Calculations on Au on Mg's site in MgO (space group Fm-3m) (charge -1, no free-carrier scattering, 1e20 defects/cm³) with r2SCAN + T-matrix and Boltzmann transport (remark: this method missed its lab check on dopants that give free carriers; the defect's scattering is probably a little low; may not be converged in the phonon mesh) yield a lattice thermal conductivity at 300 K (free paths limited by boundaries to 20 nm) of 16.4 W/(m K), a lattice thermal conductivity at 300 K (free paths limited by boundaries to 100 nm) of 25.0 W/(m K) and a lattice thermal conductivity at 300 K (free paths limited by boundaries to 1000 nm) of 31.5 W/(m K).